When the gas-phase reaction ZrCpCl3 → ZrCl3 + Cp is calculated with r2SCAN+rVV10//PBE0-D3(BJ) (remark: not checked against measurements), the reaction enthalpy at 298 K is 402.4 kJ/mol.
When an O vacancy in amorphous In2O3 (180-atom sample no. 2, Fermi level at the conduction band minimum, against ½O2) is calculated with HISS (remark: a learned potential made the glass; not checked against measurements), the formation energy at the most stable site (charge +2) is 2.12 eV and the formation energy at the most stable site (charge 0) is 2.70 eV.
When a C atom (in C8H13HfO; bonded to 3 H and Hf) of the adsorbed product of the step O-H* + Hf(MeCp)2Me(OMe) → O-Hf(MeCp)Me(OMe)* + MeCpH on α-cristobalite SiO2(101) with 4.9 Q³ silanols/nm² (surface coverage 0.61 nm⁻²) is calculated with PBEsol ΔSCF on r2SCAN+rVV10 geometries (remark: not checked against measurements; the product may have lower forms), the core-level C 1s binding-energy shift (relative to C bonded to 3 H and Hf in gaseous Hf(MeCp)2Me(OMe)) is 0.38 eV.
When tetrakis(dimethylamido)molybdenum adsorbed on a full inhibitor layer of acetylacetone (enol) (bound by Hacac + NH2* → C5H7O2* + NH3; 3.4 per nm²), less one molecule per cell, on a-Si3N4 with an areal density of 4.3 per nm² for NH2 and 4.3 per nm² for NH (slab cell with a surface area of 1.16 nm²) is calculated with transition-state theory on r2SCAN+rVV10 (remark: not checked against measurements; one patch of a glass that a learned potential made; the slab has a lower form; with estimated vibrations), the Arrhenius activation energy of molecular desorption (250 °C) is 1.00 eV, the log10 of the prefactor of molecular desorption in s⁻¹ (250 °C) is 19.8, the log10 of the rate constant of molecular desorption in s⁻¹ (150 °C) is 7.8, the log10 of the rate constant of molecular desorption in s⁻¹ (250 °C) is 10.1 and the log10 of the rate constant of molecular desorption in s⁻¹ (350 °C) is 11.7.